crystal & symmetry & system & theory & result \\
\hline
CoAlB & Cmcm & - & DFT (r2SCAN) & magnetic moment 0.00 μB/atom \\
Zn$_{2}$Sc (20$\bar{2}$3) surface & P6$_{3}$/mmc & - & DFT (r2SCAN) & surface energy 1.51 J/m2 \\
olivine LiCoAsO4 & - & - & r2SCAN+U & density 4.45 g/cm³; energy above competing phases 6 meV/atom \\
NbZrTh$_{2}$Sb$_{2}$ & P$\bar{4}$m2 & - & DFT (r2SCAN) & density 9.40 g/cm³; cohesive energy 5.53 eV/atom; states at Fermi level 0.692 per eV per atom \\
Co$_{2}$FeMn$_{2}$ & R$\bar{3}$m & - & DFT (r2SCAN) & volume 12.1 Å³/atom \\
Cu$_{8}$Sr$_{16}$O$_{23}$ & P$\bar{1}$ & - & r2SCAN+U & largest atomic moment 0.54 μB; magnetisation 0.00 T; lead of parallel spins over the best other order -132 meV per magnetic atom \\
cubic BP & - & - & r2SCAN+rVV10 & magnetic moment 0.00 μB/atom \\
MnO$_{2}$ & Pbcn & - & r2SCAN+U & largest altermagnetic splitting 0.28 eV; mean altermagnetic splitting 0.053 eV; lead of the best altermagnetic order over the best other 0.0 meV per magnetic atom \\
Mo$_{2}$SrO$_{5}$ & P3m1 & - & DFT (r2SCAN) & density 5.96 g/cm³; energy above competing phases 96 meV/atom; cohesive energy 5.82 eV/atom; states at Fermi level 0.06 per eV per atom \\
Au$_{4}$Se$_{6}$S$_{2}$O$_{6}$ & P$\bar{1}$ & - & r2SCAN+rVV10 & volume 20.8 Å³/atom \\
Pd$_{2}$CoTi (113) surface & P4mm & - & DFT (PBEsol) & surface energy 2.17 J/m2 \\
NiFe$_{2}$MgSc$_{4}$ & I4/mmm & double counting: fixed, bands: pbesol, kelvin: 600 & PBEsol+DMFT at 600 K with a fixed double counting, paramagnetic & paramagnet's gap by DMFT 0.0 eV; mass enhancement by DMFT 1.74; electronic heat capacity coefficient γ by DMFT, per formula unit 46.6 mJ/(mol K²); paramagnet's largest lasting local moment along one axis by DMFT 1.05 μB; largest instantaneous local moment along one axis by DMFT 1.98 μB \\